Calculated properties

perovskite SrHfO3 with 1 Ga for Hf and 1 interstitial H in 8 formula units, lowest arrangement found, stress-free, space group P1, pseudocubic axes a ≤ b ≤ c by PBEsol on r2SCAN+rVV10 geometries (remark: not checked against measurements) → mean Born effective charge Z*aa of H 0.88 e, mean Born charge of hydrogen in the b direction 0.32 e, Born effective charge along c averaged over all H ions 0.81 e
Ga-doped CaTiO3 perovskite with 1 Ga on Ti sites and 1 interstitial hydrogen per 8 f.u., most stable configuration found, fully relaxed, P1 symmetry, pseudocubic a ≤ b ≤ c by PBEsol on r2SCAN+rVV10 geometries (remark: not checked against measurements) → mean Born effective charge Z*aa of H 0.87 e, mean Born charge of hydrogen in the b direction 0.35 e, Born effective charge along c averaged over all H ions 0.80 e
anatase TiO2 with 4 interstitial H and 1 Ti vacancy in 16 formula units, lowest-energy config. found, stress = 0, SG P-4, ideal anatase axes, a ≤ b by PBEsol on r2SCAN+rVV10 geometries (remark: not checked against measurements) → mean Born effective charge Z*aa of H 0.92 e, mean Born charge of hydrogen in the b direction 0.92 e, Born effective charge along c averaged over all H ions 0.55 e
Ga-doped SrTiO3 perovskite with 1 Ga on Ti sites and 1 interstitial hydrogen per 8 f.u., unstressed, most stable arrangement identified, Pm space group, pseudo-cubic notation with a ≤ b ≤ c by PBEsol on r2SCAN+rVV10 geometries (remark: not checked against measurements; its symmetry isn't settled) → mean Born effective charge Z*aa of H 0.72 e, mean Born charge of hydrogen in the b direction 0.82 e, Born effective charge along c averaged over all H ions 0.36 e